Formula, Space group, Method, C11 [GPa], C12 [GPa], C13 [GPa], C22 [GPa], C23 [GPa], C33 [GPa]
KOH·H2O, P21/c, r²SCAN, 49.8, 14.7, 22.2, 49.6, 13.5, 52.8